Calculated properties

Calculations on amorphous Si45Y39Al8Sc8 oxide with a learned potential yield a density of 3.668 g cm⁻³, an atomic density (N) of 74.612 atoms/nm³ and a mean cation coordination number of 5.212.